Calculated properties

Crystal	Space group	System	Functional	Remark	Result
C<sub>10</sub>H<sub>10</sub>F<sub>2</sub>CdN<sub>6</sub>O<sub>2</sub>	P-1	-	rVV10	-	density 2.213 g/cm³; mean distance to the nearest neighbour 1.260 Å; lattice constant a 3.508 Å; lattice constant b 6.181 Å; lattice constant c 13.91 Å; mean distance from the F site to its 6 nearest neighbours 2.500 Å
lithium rhenium chloride Li<sub>2</sub>ReCl<sub>6</sub>	P-31m	-	r²SCAN+rVV10	not the ground state	density 3.551 g/cm³; mean distance to the nearest neighbour 2.402 Å; lattice constant a 6.184 Å; lattice constant c 5.829 Å; mean distance from the Cl site to its 3 nearest neighbours 2.470 Å
C<sub>16</sub>H<sub>24</sub>Br<sub>4</sub>CuN<sub>2</sub>	C2	-	HSE06+D3	-	density 1.954 g/cm³; mean distance to the nearest neighbour 1.228 Å; lattice constant a 10.36 Å; lattice constant b 7.397 Å; lattice constant c 13.98 Å; β of the conventional cell 95.04 °
LaZnNb<sub>2</sub>O<sub>7</sub>Cl	P4/mmm	-	DFT-r2SCAN	-	density 5.032 g/cm³; mean distance to the nearest neighbour 2.050 Å; lattice constant a 3.867 Å; lattice constant c 11.86 Å; mean distance from the Zn site to its 2 nearest neighbours 1.875 Å
MgMnCuPt intermetallic	F-43m	-	DFT-r2SCAN	not the ground state	density 9.515 g/cm³; mean distance to the nearest neighbour 2.675 Å; lattice constant a 6.178 Å; mean distance from the Cu site to its 8 nearest neighbours 2.675 Å
Fe<sub>5</sub>CoNi intermetallic	R3m	+4.5% biaxial strain in the (10-10) plane	DFT-PBEsol	doubtful: the cells may differ in a second way, such as a distortion that only some of them made, so their differences needn't come from the stated change	density 8.834 g/cm³; mean distance to the nearest neighbour 2.413 Å; shortest distance from Co to its first shell of neighbours 2.413 Å; longest distance from Co to its first shell of neighbours 2.658 Å; strain normal to the (10-10) plane -2.728 %
Pd2PtNi3	R-3m	-	DFT-PBEsol	-	density 12.69 g/cm³; mean distance to the nearest neighbour 2.559 Å; lattice constant a 5.259 Å; lattice constant c 19.15 Å; mean distance from the Pd site to its 12 nearest neighbours 2.644 Å
Mn<sub>4</sub>P<sub>2</sub>O<sub>9</sub>	Pnma	-	DFT-r2SCAN	-	density 3.675 g/cm³; mean distance to the nearest neighbour 1.693 Å; lattice constant a 8.786 Å; lattice constant b 6.428 Å; lattice constant c 13.62 Å; mean distance from the Mn site to its 5 nearest neighbours 2.136 Å
Ca<sub>8</sub>CoNi<sub>3</sub> intermetallic	Pm	-	DFT-r2SCAN	-	density 2.599 g/cm³; mean distance to the nearest neighbour 2.700 Å; lattice constant a 6.075 Å; lattice constant b 3.978 Å; lattice constant c 14.69 Å; β of the conventional cell 90.17 °
TaCu2	Fd-3m	-	DFT-r2SCAN	-	density 12.62 g/cm³; mean distance to the nearest neighbour 2.568 Å; lattice constant a 6.869 Å; mean distance from the Cu site to its 6 nearest neighbours 2.429 Å
sodium zinc iodide NaZnI<sub>3</sub>	C2/m	-	r²SCAN+rVV10	-	density 4.434 g/cm³; mean distance to the nearest neighbour 2.725 Å; lattice constant a 13.65 Å; lattice constant b 10.76 Å; lattice constant c 4.788 Å; β of the conventional cell 91.27 °
copper tin antimonide CuSn<sub>6</sub>Sb<sub>2</sub>	P-62m	-	DFT-r2SCAN	-	density 7.160 g/cm³; mean distance to the nearest neighbour 2.937 Å; lattice constant a 8.042 Å; lattice constant c 4.221 Å; mean distance from the Sn site to its first shell of neighbours 3.288 Å